First-principles data

With r2SCAN, we obtain for mercury replacing indium (Hg_In) (site 2 of 3) in In3Ga4AlN8 (No. 160) (substitution level 1/9) a lattice parameter a of 3.285 Å, a cell parameter along the c axis of 65.68 Å, an average nearest-neighbor distance at the 4-coordinate dopant site of 2.232 Å and a per-atom volume change ΔV/V_0 of 0.035 %.